gas-phase dissociative electron attachment e⁻ + SnEtCl → SnEt + Cl⁻ by PBE0-D3(BJ)//ωB97X-D3(BJ) (remark: not checked against measurements) => reaction threshold energy from thermochemistry at 0 K 0.46 eV